Calculated properties

r2SCAN-D4//ωB97X-D3(BJ) run on gas-phase electron-impact dissociative ionization e + RhOCl2 → RhOCl⁺ + Cl + 2e (remark: not checked against measurements; a ground state's spin is unsure) finished: thermochemical threshold energy at 0 K = 12.98 eV
PBE0-D3(BJ)//ωB97X-D3(BJ) run on gas-phase dissociative ionization e⁻ + InF3(NHMe2) → InF2(NHMe2) + F⁺ + 2 e⁻ (remark: not checked against measurements) finished: thermochemical threshold energy at 0 K = 22.10 eV
ωB97M-V//ωB97X-D3(BJ) run on gas-phase ion-pair formation e⁻ + Hf(NEt2)2 → Hf(NEt2)⁺ + NEt2⁻ + e⁻ (remark: not checked against measurements) finished: thermochemical threshold energy at 0 K = 8.82 eV
ωB97M-V//ωB97X-D3(BJ) run on gas-phase dissociative ionization e⁻ + GeH2Me2 → GeH2Me⁺ + CH3 + 2 e⁻ (remark: not checked against measurements) finished: thermochemical threshold energy at 0 K = 10.59 eV
PBE0-D3(BJ)//ωB97X-D3(BJ) run on capture of a free electron by vapor-phase HC3N with dissociation to C2H⁻ + CN, parent molecule: cyanoacetylene (remark: not checked against measurements) finished: thermochemical threshold energy at 0 K = 3.90 eV
ωB97M-V//ωB97X-D3(BJ) run on gas-phase dissociative electron attachment e⁻ + Cu(acac)(NH3) → Cu(NH3)⁻ + acac, acac: acetylacetonato (remark: not checked against measurements) finished: thermochemical threshold energy at 0 K = 3.80 eV
B2GP-PLYP-D3(BJ)//ωB97X-D3(BJ) run on dissociative (e,2e) reaction of gas-phase RuFCl2 leading to neutral RuCl2 and the F⁺ ion (remark: not checked against measurements; an electronic state is unsure) finished: thermochemical threshold energy at 0 K = 20.61 eV
ωB97M-V//ωB97X-D3(BJ) run on capture of a free electron by vapor-phase AlCl2(NiPr2) with dissociation to AlCl2⁻ + NiPr2 (remark: not checked against measurements) finished: thermochemical threshold energy at 0 K = 1.58 eV
PBE0-D3(BJ)//ωB97X-D3(BJ) run on gas-phase dissociative ionization e⁻ + Si(O)Me2 → SiMe2 + O⁺ + 2 e⁻ (remark: not checked against measurements) finished: thermochemical threshold energy at 0 K = 20.31 eV
PBE0-D3(BJ)//ωB97X-D3(BJ) run on the gas-phase ion-pair formation e⁻ + PhOMe → Ph⁻ + OCH3⁺ (rearranged) + e⁻, parent molecule: anisole (remark: not checked against measurements) finished: thermochemical threshold energy at 0 K = 10.60 eV
ωB97M-V//ωB97X-D3(BJ) run on formation of the TaFCl3⁺/F⁻ ion pair in electron collisions with free TaF2Cl3 molecules (remark: not checked against measurements) finished: thermochemical threshold energy at 0 K = 9.50 eV
r2SCAN-D4//ωB97X-D3(BJ) run on dissociative (e,2e) reaction of gas-phase HN3 leading to neutral NNN and the H⁺ ion, parent molecule: hydrazoic acid finished: thermochemical threshold energy at 0 K = 17.24 eV
B2GP-PLYP-D3(BJ)//ωB97X-D3(BJ) run on gas-phase electron-impact dissociative ionization e + GeH(SiH3) → Ge(SiH3)⁺ + H + 2e (remark: not checked against measurements) finished: thermochemical threshold energy at 0 K = 10.28 eV
CCSD(T)//ωB97X-D3(BJ) run on electron-impact dissociative attachment of OsBr4 gas forming OsBr3 and Br⁻ (remark: not checked against measurements; a ground state's spin is unsure) finished: thermochemical threshold energy at 0 K = -0.77 eV
ωB97M-V//ωB97X-D3(BJ) run on capture of a free electron by vapor-phase SiF(NH2)2 with dissociation to SiF(NH2)⁻ + NH2 (remark: not checked against measurements) finished: thermochemical threshold energy at 0 K = 2.74 eV
PBE0-D3(BJ)//ωB97X-D3(BJ) run on gas-phase dissociative ionization e⁻ + Se(tBu)Cl → SeCl⁺ + tBu + 2 e⁻ (remark: not checked against measurements) finished: thermochemical threshold energy at 0 K = 11.70 eV
B2GP-PLYP-D3(BJ)//ωB97X-D3(BJ) run on the gas-phase dissociative ionization e⁻ + Sn(OH)4 → Sn(OH)3 + OH⁺ + 2 e⁻ (remark: not checked against measurements) finished: thermochemical threshold energy at 0 K = 16.67 eV
ωB97M-V//ωB97X-D3(BJ) run on dissociative electron attachment to gas-phase MoOCl2 yielding MoOCl⁻ + Cl (remark: not checked against measurements; a ground state's spin is unsure) finished: thermochemical threshold energy at 0 K = 2.88 eV
B2GP-PLYP-D3(BJ)//ωB97X-D3(BJ) run on the gas-phase dissociative ionization e⁻ + LaCl3(SMe2) → LaCl3⁺ + Me2S + 2 e⁻ (remark: not checked against measurements) finished: thermochemical threshold energy at 0 K = 11.35 eV
PBE0-D3(BJ)//ωB97X-D3(BJ) run on dissociative electron attachment to gas-phase SiH2FI yielding SiH2I⁻ + F (remark: not checked against measurements) finished: thermochemical threshold energy at 0 K = 4.07 eV
B2GP-PLYP-D3(BJ)//ωB97X-D3(BJ) run on electron-impact dissociative attachment of RhOF2 gas forming RhF2 and O⁻ (remark: not checked against measurements) finished: thermochemical threshold energy at 0 K = 2.09 eV
B2GP-PLYP-D3(BJ)//ωB97X-D3(BJ) run on gas-phase dissociative ionization e⁻ + HfF2(NMe2) → HfF2⁺ + NMe2 + 2 e⁻ (remark: not checked against measurements) finished: thermochemical threshold energy at 0 K = 11.70 eV
ωB97M-V//ωB97X-D3(BJ) run on electron-impact dissociative attachment of GaCl3(C2H4) gas forming GaCl2(C2H4) and Cl⁻ (remark: not checked against measurements) finished: thermochemical threshold energy at 0 K = 0.57 eV
B2GP-PLYP-D3(BJ)//ωB97X-D3(BJ) run on gas-phase dissociative ionization e⁻ + InMe(OSiMe3) → InMe + OSiMe3⁺ (rearranged) + 2 e⁻ (remark: not checked against measurements) finished: thermochemical threshold energy at 0 K = 8.65 eV
CCSD(T)//ωB97X-D3(BJ) run on the gas-phase dissociative electron attachment e⁻ + P(NMe2) → P + NMe2⁻ (remark: not checked against measurements; spin-contaminated) finished: thermochemical threshold energy at 0 K = 2.26 eV
r2SCAN-D4//ωB97X-D3(BJ) run on electron-impact dissociative attachment of HfI4 gas forming HfI3 and I⁻ (remark: not checked against measurements) finished: thermochemical threshold energy at 0 K = 0.69 eV
PBE0-D3(BJ)//ωB97X-D3(BJ) run on formation of the GeHCl⁺/F⁻ ion pair in electron collisions with free GeHFCl molecules (remark: not checked against measurements) finished: thermochemical threshold energy at 0 K = 9.86 eV
B2GP-PLYP-D3(BJ)//ωB97X-D3(BJ) run on gas-phase dissociative electron attachment e⁻ + ZnH(tBu) → Zn(tBu)⁻ + H (remark: not checked against measurements) finished: thermochemical threshold energy at 0 K = 2.24 eV
r2SCAN-D4//ωB97X-D3(BJ) run on Rh⁺ + OAc + 2e⁻ product channel in the electron ionization of gas-phase Rh(OAc) (remark: not checked against measurements; an atom's spin-orbit lowering may be too small) finished: thermochemical threshold energy at 0 K = 11.04 eV
PBE0-D3(BJ)//ωB97X-D3(BJ) run on gas-phase electron-impact dissociative ionization e + GaH(NH3) → Ga(NH3)⁺ + H + 2e (remark: not checked against measurements) finished: thermochemical threshold energy at 0 K = 7.73 eV
B2GP-PLYP-D3(BJ)//ωB97X-D3(BJ) run on electron-impact dissociative attachment of HfClBr2 gas forming HfClBr and Br⁻ (remark: not checked against measurements) finished: thermochemical threshold energy at 0 K = 1.33 eV
ωB97M-V//ωB97X-D3(BJ) run on gas-phase ion-pair formation e⁻ + TiF4(thf) → TiF4⁻ + THF⁺ + e⁻, thf: tetrahydrofuran (remark: not checked against measurements) finished: thermochemical threshold energy at 0 K = 8.20 eV